According to PBEsol ΔSCF on r2SCAN+rVV10 geometries, a W atom (in Cl2OW; bonded to O and 2 Cl, and to 3 Si and 3 Co of the surface) of reacted WOCl4 (split into Cl2OW (on Co and Si), Cl (on Si) and Cl (on Co and Si)) on Si-terminated bare CoSi<sub>2</sub>(111) surface (outermost trilayer Si-Co-Si) (at a coverage of 0.91/nm²) (remark: its lab check passed, but had no case like this; its calibration, in a metal, may not carry over; other products may be lower; less sure for a transition metal in a compound) has a W 4f7/2 binding energy (referenced to the Fermi level, calibrated to one measured line) of 31.87 eV.
According to rev-vdW-DF2, the reaction SiH3N(CH3)2* → SiH2N(CH3)2* + H* on Si-terminated TaSi2(10-12) precovered with 11.8 Si per nm² (1.53 nm² cell) (remark: this method missed its lab check on clean surfaces' barriers; the saddle has no imaginary mode on a rigid slab; it binds differently on the clean surface) has a difference in gas-referenced transition-state energy between the covered and clean surfaces (covered − clean) of 1.10 eV.
According to r2SCAN on HSE06 geometries, the Si–vacancy complex (SiIn–VIn) in indium phosphide (charge -1, spin 1/2, about C1 symmetry, nucleus: P with 4 In at 2.56 to 2.57 Å, 4.09 Å from the atom with the most spin) (remark: the isotropic part lacks core polarization) has a ³¹P isotropic hyperfine interaction a<sub>iso</sub> of 37.4 MHz and a dipolar ³¹P hyperfine coupling T (A∥ = A<sub>iso</sub> + 2T) of 16.2 MHz.
According to RPBE//r2SCAN+rVV10, O-covered Ir(100) at a coverage of 6.8 O atoms/nm², starting from the clean surface (A = 1.18 nm² per surface cell) (remark: r2SCAN+rVV10 missed its lab check on level shifts) has a work function of 6.03 eV and a work function change upon surface modification of 0.63 eV.
At the DFT (r2SCAN) level, diffusion of the pair of substitutional Mo and a vacancy on Al sites along the coincidence interface of Al3Sc(111) with O-terminated α-quartz SiO2(0001) (matched at 3:4 surface cells, rotated by 30°, SiO2 strained by 1.7% and 1.7%) (remark: this method missed its lab check; an idealized interface; a lower structure may exist) shows a migration energy barrier in the [10-1] direction of 3.26 eV, a migration energy barrier in the [-12-1] direction of 3.26 eV, a minimum migration barrier over directions, relative to the bulk value of 1.23 eV and a migration barrier in the easiest direction minus the bulk's, plus the segregation energy of -0.90 eV.
At the hybrid DFT (HSE06) level, a substitutional Fe impurity at the Hf site (FeHf) in hafnon (hafnium silicate) (total spin moment of 5 μB in the -1 charge state and 4 μB in the -2 charge state) (remark: such energies were too low in their lab check) shows a photon energy of vertical emission on electron capture at charge -1, if radiative of 2.30 eV, a vertical optical transition energy for electron ionization at q = -2 of 4.12 eV, a vertical optical emission energy, defect to valence band, charge -2 before capture of 3.12 eV and a vertical valence-band-to-defect transition energy, initial charge -1 of 4.94 eV.
At the rev-vdW-DF2 level, the reaction TaCp2(NH)* → TaCp(NH)* + (Cp)* on N-terminated ε-TaN(10-11) (remark: the barrier may be far too high, as the path may not begin at the reactant's lowest pose; an earlier saddle may be higher) shows a r(Ta···C) of the scissile bond in the transition structure of 3.06 angstrom, a ν‡ (magnitude of the imaginary frequency, fixed slab) of 26 1/cm, a net adsorbate charge at the transition state from Bader analysis of -0.89 e and a ZPVE correction to the forward barrier height of -0.06 eV.
At the TASK on r2SCAN geometries level, Tl-doped InP (F-43m, 6.25% of In sites substituted, 1.2×10²¹ cm⁻³) (periodic impurity array (q = 0), undoped r2SCAN+rVV10 latt. params., w/o SOC) (remark: not checked against measurements) shows an impurity potential seen by electrons 0.81 eV from E<sub>C</sub> at a crystal momentum transfer of 1.07 Å⁻¹ (rms matrix element × V<sub>cell</sub>) of 85 eV Å³.